Calculated properties

intermetallic VBe2 (space group Fd-3m, no. 227) / r2SCAN meta-GGA / maximum local magnetic moment: 0.43 μB / μ_0M_s: 0.00 T / unsigned degree of spin polarisation at E_F: 0.0 % / E(lowest non-FM order) − E(FM): -3 meV per magnetic atom
lithium iron zinc germanide (LiFe6Zn2Ge4) (space group P6/mmm, no. 191) / r2SCAN meta-GGA (remark: the magnetic order is undecided) / maximum local magnetic moment: 2.46 μB / μ_0M_s: 0.00 T / unsigned degree of spin polarisation at E_F: 0.0 % / E(lowest non-FM order) − E(FM): -2.9 meV per magnetic atom
vanadium molybdenum chloride (V2MoCl7) (space group C2/m, no. 12) / r²SCAN+U+rVV10 / maximum local magnetic moment: 2.42 μB / μ_0M_s: 0.00 T
Sm4Fe3GeO12 (space group P-1, no. 2) / HSE06 hybrid DFT (remark: 4f moments left out) / maximum local magnetic moment: 3.99 μB / μ_0M_s: 0.20 T / E(lowest non-FM order) − E(FM): -128 meV per magnetic atom
sodium nickel oxide (Na3NiO4) (space group Pmn2_1, no. 31) / r²SCAN+U / maximum local magnetic moment: 0.60 μB / μ_0M_s: 0.00 T / E(lowest non-FM order) − E(FM): -6 meV per magnetic atom
lithium europium phosphide (LiEuP) (space group P6_3/mmc, no. 194) / r2SCAN meta-GGA / maximum local magnetic moment: 6.84 μB / μ_0M_s: 1.32 T / unsigned degree of spin polarisation at E_F: 100 % / E(lowest non-FM order) − E(FM): 18 meV per magnetic atom
iron tungsten fluoride (FeWF6) (space group P-1, no. 2) / r²SCAN+U / maximum local magnetic moment: 3.45 μB / μ_0M_s: 0.21 T / E(lowest non-FM order) − E(FM): -25 meV per magnetic atom
potassium manganese oxide (KMnO2) (space group Cmcm, no. 63) / r²SCAN+U+rVV10 / maximum local magnetic moment: 3.33 μB / μ_0M_s: 0.00 T / E(lowest non-FM order) − E(FM): -43.2 meV per magnetic atom
manganese rhodium germanide (MnRhGe) (space group Pnma, no. 62) / r²SCAN+rVV10 / maximum local magnetic moment: 3.86 μB / μ_0M_s: 1.03 T / unsigned degree of spin polarisation at E_F: 1 % / E(lowest non-FM order) − E(FM): 31 meV per magnetic atom
intermetallic TiMnSn4 (space group P4/nbm, no. 125) / r2SCAN meta-GGA / maximum local magnetic moment: 3.44 μB / μ_0M_s: 0.12 T / unsigned degree of spin polarisation at E_F: 14 %
Cs2CdMnCl6 (space group P4/mmm) / r²SCAN+U / maximum local magnetic moment: 4.50 μB / μ_0M_s: 0.00 T / E(lowest non-FM order) − E(FM): -15 meV per magnetic atom
Li3Fe3Sb2O12 (space group P1, no. 1) / r2SCAN meta-GGA (remark: the magnetic order is undecided) / maximum local magnetic moment: 3.79 μB / μ_0M_s: 0.17 T / E(lowest non-FM order) − E(FM): -110 meV per magnetic atom
CoRhO(PO4) (space group C2/c, no. 15) / r2SCAN meta-GGA / maximum local magnetic moment: 2.51 μB / μ_0M_s: 0.00 T / E(lowest non-FM order) − E(FM): -28 meV per magnetic atom
lithium niobium vanadium fluoride (LiNbVF6) (space group P4_2nm, no. 102) / r²SCAN+rVV10 / maximum local magnetic moment: 1.88 μB / μ_0M_s: 0.00 T / E(lowest non-FM order) − E(FM): -75 meV per magnetic atom
barium chromate(V) (Ba3Cr2O8) (space group C2, no. 5) / r2SCAN meta-GGA / maximum local magnetic moment: 0.75 μB / μ_0M_s: 0.11 T / E(lowest non-FM order) − E(FM): 2 meV per magnetic atom
TlFeO2 (space group Ima2) / r²SCAN+U / maximum local magnetic moment: 3.69 μB / μ_0M_s: 0.00 T / E(lowest non-FM order) − E(FM): -304.1 meV per magnetic atom